Computed values

Al-terminated C15 Al2Lu(100) with a flat, clean surface, (1×1) slab / LAK + Boltzmann transport (remark: the same calculation in r2SCAN missed its lab check on pure metals) / fraction of drift momentum lost in surface scattering, 1 - p (0 if specular) 0.339 / resistivity size-effect coefficient per surface, Δρ × t, thick-film limit, average over current directions 8.24 μΩ cm nm / surface-induced resistivity increment times thickness, Δρs·d, per surface (thick film, transport along the lower-resistivity of two orthogonal surface axes) 7.86 μΩ cm nm / surface-scattering resistivity contribution times thickness, per surface of a thick film, with current along the more resistive of two perpendicular in-plane directions 8.60 μΩ cm nm / diffuse fraction (1 − p) for the unrelaxed atomic positions, 0 for mirror-like reflection 0.353 / surface-scattering contribution to the resistivity–thickness product per surface, thick-film limit, for fully diffuse scattering (p = 0) 24.32 μΩ cm nm
flat, clean (010) facet of MnP-structured RhSi, A = 142 Å² per surface cell / PBEsol + Boltzmann transport (remark: the same calculation in r2SCAN missed its lab check on pure metals) / fraction of drift momentum lost in surface scattering, 1 - p (0 if specular) 0.733 / resistivity size-effect coefficient per surface, Δρ × t, thick-film limit, average over current directions 140.39 μΩ cm nm / dρ/d(1/t) per surface in the thick-film limit, J ∥ [100] 231.51 μΩ cm nm / dρ/d(1/t) per surface in the thick-film limit, J ∥ [001] 49.28 μΩ cm nm / diffuse fraction (1 − p) for the unrelaxed atomic positions, 0 for mirror-like reflection 0.818 / surface-scattering contribution to the resistivity–thickness product per surface, thick-film limit, for fully diffuse scattering (p = 0) 191.62 μΩ cm nm
face-centered cubic Ir(100) with a commensurate 1×1 adlayer of atomic oxygen (one atom per cell), (1×1) slab / r2SCAN + Boltzmann transport (remark: this method missed its lab check; the layer's order was imposed; the layer has no moiré or disorder to scatter from) / fraction of drift momentum lost in surface scattering, 1 - p (0 if specular) 0.195 / surface-scattering contribution to the resistivity–thickness product per surface, thick-film limit 1.44 μΩ cm nm
Al-terminated CsCl-type NiAl(100) under a thin melt-quenched SiC layer, areal atomic density of layer 44 nm⁻², 2 samples averaged, 131 Å² periodic surface cell / LAK + Boltzmann transport (remark: the same calculation in r2SCAN missed its lab check on pure metals; a learned potential made the layer) / fraction of drift momentum lost in surface scattering, 1 - p (0 if specular) 0.711 / surface-scattering contribution to the resistivity–thickness product per surface, thick-film limit 8.02 μΩ cm nm
rough fcc Rh(111) surface with 0.5 monolayer of self-adatoms randomly distributed over lattice sites, arithmetic mean, n = 2 samples, simulation cell 100 Å² in area / r2SCAN + Boltzmann transport (remark: this method missed its lab check) / fraction of drift momentum lost in surface scattering, 1 - p (0 if specular) 0.890 / surface-scattering contribution to the resistivity–thickness product per surface, thick-film limit 4.62 μΩ cm nm
annealed fcc Cu(110) surface with 8.3 randomly deposited O atoms per nm², arithmetic mean, n = 2 samples, simulation cell 108 Å² in area / PBEsol + Boltzmann transport (remark: the same calculation in r2SCAN missed its lab check) / fraction of drift momentum lost in surface scattering, 1 - p (0 if specular) 0.425 / resistivity size-effect coefficient per surface, Δρ × t, thick-film limit, average over current directions 5.57 μΩ cm nm / dρ/d(1/t) per surface in the thick-film limit, J ∥ [1-10] 5.05 μΩ cm nm / dρ/d(1/t) per surface in the thick-film limit, J ∥ [001] 6.09 μΩ cm nm
C54 TiSi2(001) with one adsorbed Ti atom per cell, 157 Å² surface cell, with a the shortest axis and c the longest / r2SCAN + Boltzmann transport (remark: this method missed its lab check on pure metals; the bare face reconstructs in this cell; includes a change of the whole surface's reconstruction) / fraction of drift momentum lost in surface scattering, 1 - p (0 if specular) 0.760 / resistivity size-effect coefficient per surface, Δρ × t, thick-film limit, average over current directions 12.49 μΩ cm nm / dρ/d(1/t) per surface in the thick-film limit, J ∥ [100] 13.67 μΩ cm nm / dρ/d(1/t) per surface in the thick-film limit, J ∥ [010] 11.30 μΩ cm nm / cross section for diffuse scattering per defect 78.2 Å² / Δ(ρd) at 1 defect/nm², relative to the clean surface 12.85 μΩ cm nm
Si-terminated fluorite NiSi2(111) with 4.0 Cl atoms per nm², deposited at random and annealed, mean of 2 samples, cut with its top layer 0.78 Å above the next (Ni) layer, 151 Å² surface cell / PBEsol + Boltzmann transport (remark: the same calculation in r2SCAN missed its lab check on pure metals; the samples are probably one ordered structure) / fraction of drift momentum lost in surface scattering, 1 - p (0 if specular) 0.567 / surface-scattering contribution to the resistivity–thickness product per surface, thick-film limit 16.05 μΩ cm nm
body-centred cubic molybdenum (211) surface carrying one sulfur adatom per surface cell, A = 146 Å² per surface cell / r2SCAN + Boltzmann transport (remark: this method missed its lab check) / fraction of drift momentum lost in surface scattering, 1 - p (0 if specular) 0.534 / resistivity size-effect coefficient per surface, Δρ × t, thick-film limit, average over current directions 6.13 μΩ cm nm / dρ/d(1/t) per surface in the thick-film limit, J ∥ [1-1-1] 5.30 μΩ cm nm / dρ/d(1/t) per surface in the thick-film limit, J ∥ [01-1] 6.96 μΩ cm nm / cross section for diffuse scattering per defect 22.1 Å² / Δ(ρd) at 1 defect/nm², relative to the clean surface 2.53 μΩ cm nm
(111) surface of L1_2 Al3Lu with one Cl adatom per cell, A = 120 Å² per surface cell / PBEsol + Boltzmann transport (remark: the same calculation in r2SCAN missed its lab check on pure metals) / fraction of drift momentum lost in surface scattering, 1 - p (0 if specular) 0.644 / surface-scattering contribution to the resistivity–thickness product per surface, thick-film limit 13.64 μΩ cm nm / cross section for diffuse scattering per defect 2.5 Å² / Δ(ρd) at 1 defect/nm², relative to the clean surface 0.53 μΩ cm nm
MnP-type PdSi(010) with one adsorbed Cl atom per cell, 137 Å² surface cell / LAK + Boltzmann transport (remark: the same calculation in r2SCAN missed its lab check on pure metals) / fraction of drift momentum lost in surface scattering, 1 - p (0 if specular) 0.660 / resistivity size-effect coefficient per surface, Δρ × t, thick-film limit, average over current directions 14.94 μΩ cm nm / dρ/d(1/t) per surface in the thick-film limit, J ∥ [100] 12.11 μΩ cm nm / dρ/d(1/t) per surface in the thick-film limit, J ∥ [001] 17.77 μΩ cm nm / cross section for diffuse scattering per defect 23.6 Å² / Δ(ρd) at 1 defect/nm², relative to the clean surface 5.35 μΩ cm nm
body-centred cubic tungsten (100) surface carrying one nitrogen adatom per surface cell, A = 161 Å² per surface cell / r2SCAN + Boltzmann transport (remark: this method missed its lab check; the bare face reconstructs in this cell) / fraction of drift momentum lost in surface scattering, 1 - p (0 if specular) 0.646 / surface-scattering contribution to the resistivity–thickness product per surface, thick-film limit 12.57 μΩ cm nm / cross section for diffuse scattering per defect 35.2 Å² / Δ(ρd) at 1 defect/nm², relative to the clean surface 6.84 μΩ cm nm